formula  symmetry  system  functional  result
rhombohedral PtAl4  #166  -  PBEsol  density of electronic states g(E) within roughly 0.2 eV on either side of the Fermi level 0.385 states/eV per atom
tetragonal TiZn2Si  #123  (001) plane strained biaxially by +2%, remaining dimensions unchanged  rSCAN  density of electronic states g(E) within roughly 0.2 eV on either side of the Fermi level 0.290 states/eV per atom; mean Fermi velocity ⟨v_F⟩ 6.441 10⁵ m/s; strain energy per atom 9.889 meV atom⁻¹; average of the two in-plane principal stresses (tension taken as positive) 5.940 GPa
orthorhombic In2Ga2N3As  #25  -  LAK  density of electronic states g(E) within roughly 0.2 eV on either side of the Fermi level 0.085 states/eV per atom
hexagonal CdAg3  #187  -  MS-PBEl  density of electronic states g(E) within roughly 0.2 eV on either side of the Fermi level 0.285 states/eV per atom
TiCo2Ga  Fm-3m  +4.5% biaxial strain in the (001) plane, other dimensions held  WC  density of electronic states g(E) within roughly 0.2 eV on either side of the Fermi level 0.475 states/eV per atom; mean Fermi velocity ⟨v_F⟩ 2.781 10⁵ m/s; spin polarisation near the Fermi level 78.25 %; maximum local spin moment 0.629 μ_B
tetragonal TiNb2Mn3  #123  ε_[100] = +1%, uniaxial  r2SCAN  density of electronic states g(E) within roughly 0.2 eV on either side of the Fermi level 0.524 states/eV per atom; spin polarisation near the Fermi level -47.78 %; maximum local spin moment 0.562 μ_B; strain energy per atom 1.445 meV atom⁻¹; uniaxial stress (tension positive) 3.402 GPa
CuInSn  P4/nmm  -  PBEsol  density of electronic states g(E) within roughly 0.2 eV on either side of the Fermi level 0.393 states/eV per atom; Hill shear modulus 26.10 GPa; VRH-averaged elastic modulus E 69.75 GPa; second-order elastic constant C11 104.4 GPa; second-order elastic constant C12 60.49 GPa; second-order elastic constant C13 49.01 GPa
hexagonal Sc3ZnAl3Ge2  #189  -  WC  density of electronic states g(E) within roughly 0.2 eV on either side of the Fermi level 0.507 states/eV per atom
HfFeIrZn  F-43m  on the lattice of TiFeIrZn  LDA  density of electronic states g(E) within roughly 0.2 eV on either side of the Fermi level 1.032 states/eV per atom; mean Fermi velocity ⟨v_F⟩ 2.566 10⁵ m/s; spin polarisation near the Fermi level -37.39 %; maximum local spin moment 0.387 μ_B
tetragonal ordered Ba0.5Ca0.5Eu2  #123  -  LDA (VWN)  density of electronic states g(E) within roughly 0.2 eV on either side of the Fermi level 1.590 states/eV per atom; spin polarisation near the Fermi level 34.60 %; maximum local spin moment 6.946 μ_B
hexagonal YScCTe  #187  -  PBEsol  density of electronic states g(E) within roughly 0.2 eV on either side of the Fermi level 0.273 states/eV per atom; Hill shear modulus 58.18 GPa; VRH-averaged elastic modulus E 146.2 GPa; second-order elastic constant C11 159.8 GPa; second-order elastic constant C12 57.27 GPa; second-order elastic constant C13 72.07 GPa
Mg3InN3  P4/mmm  -  LDA  density of electronic states g(E) within roughly 0.2 eV on either side of the Fermi level 0.401 states/eV per atom